Within HSEsol, CuMg30BSe32 (P-43m) is found to have a ΔH_f of -1.3 eV/atom.
Within r²SCAN, OsZnSi (Fdd2) is found to have a ΔH_f of -0.2 eV/atom.
MgZr3N4 (I4/mmm) was studied in r²SCAN, where its ΔH_f equals -1.8 eV/atom.
Ca5Ga6O14 (Cm) was studied in r²SCAN, where its ΔH_f equals -2.6 eV/atom.
Within r2SCAN+rVV10, PdSeO3 (palladium selenite) (P21/m) is found to have a ΔH_f of -0.7 eV/atom.
Within PBEsol, Ca2BiScO6 (P21/c) is found to have a ΔH_f of -2.5 eV/atom.
MgSn4Se5 (R-3m) was studied in r2SCAN+rVV10, where its ΔH_f equals -0.6 eV/atom.
Within r2SCAN+U, Ga2Mo3O12 (gallium molybdate) (R-3c) is found to have a ΔH_f of -2.0 eV/atom.
Zn2BeTe3 (Cmc21) was studied in r2SCAN+rVV10, where its ΔH_f equals -0.5 eV/atom.
Within r2SCAN+rVV10, B5C6N5 (Cm) is found to have a ΔH_f of -0.8 eV/atom.
La4BiSe3 (Pmmm) was studied in r2SCAN+rVV10, where its ΔH_f equals -2.0 eV/atom.
Mg3TeSe2 (Cmcm) was studied in r2SCAN+rVV10, where its ΔH_f equals -1.3 eV/atom.